First-principles data

We ran r2SCAN meta-GGA on AlBe2CN (P6_3/mmc) and found that its formation enthalpy is -0.71 eV/atom.
When Cu3Te2 (P4/nmm) is calculated with r2SCAN meta-GGA, the formation enthalpy is -0.04 eV/atom.
We ran r2SCAN+rVV10 on Cs2Ag2IBr3 (Amm2) and found that its formation enthalpy is -1.20 eV/atom.
We ran r2SCAN+rVV10 on Hf2PdS6 (P-3m1) and found that its formation enthalpy is -1.28 eV/atom.
When BiRhTe (P2_13) is calculated with r2SCAN+rVV10, the formation enthalpy is -0.44 eV/atom.
When ilmenite-type CuVO3 (R-3) is calculated with r2SCAN+U, the formation enthalpy is -1.80 eV/atom.
We ran r2SCAN meta-GGA on AlNaSi (P4/nmm) and found that its formation enthalpy is -0.15 eV/atom.
We ran r2SCAN meta-GGA on B4Ir4Y (P4_2/n) and found that its formation enthalpy is -0.62 eV/atom.
We ran r2SCAN+rVV10 on AgCuI2 (P-4m2) and found that its formation enthalpy is -0.20 eV/atom.
We ran r2SCAN+rVV10 on Tl2MgS2 (P-3m1) and found that its formation enthalpy is -0.90 eV/atom.
When BaCdI4 (C2/c) is calculated with HSE06+D3, the formation enthalpy is -1.35 eV/atom.
We ran DFT (PBE) on Cu4MgRh (Cmmm) and found that its formation enthalpy is -0.12 eV/atom.